Calculated properties

We ran PBEsol ΔSCF on r²SCAN+rVV10 geometries on a surface Zr atom (bonded to 6 O; 0.9 Å below the adsorbate-free surface's top heavy atom) beside reacted EtOH (split into C2H5O (on Zr) and H (on O)) on pristine monoclinic ZrO2(001) (coverage 0.93 per nm²) (remark: its lab check passed, but had no case like this; the surface is metastable, as it has a lower form; other products may be lower; less sure for a transition metal in a compound) and found that its ΔEB(Zr 3d5/2) relative to the substrate line is 0.12 eV.